With r2SCAN+U, we obtain for Na2NiCoF6 in No. 14 an electron DOS mass mde of 35 mₑ, a Nc at 300 K of 5.2e+21 per cm³, a separation between the lowest conduction band and the next one of the same spin of 0.00 eV, an energy offset to the CBM of the other spin channel of 0.27 eV, a hole effective mass mp* of 12 mₑ and a hole density-of-states effective mass of 9.7 mₑ.
With DFT (r2SCAN), we obtain for NdNiAl4 in Cmcm a stiffness coefficient c11 of 188 GPa, a stiffness coefficient c12 of 41.9 GPa, a stiffness coefficient c13 of 71.2 GPa, a stiffness coefficient c22 of 180 GPa, a stiffness coefficient c23 of 48.9 GPa and a stiffness coefficient c33 of 157 GPa.